DFT results

r2SCAN+D3(BJ) run on Ca1 K2 S4 Sn2 [C2/m], (100) surface plane, 6.5 Å film finished: IP = 4.43 eV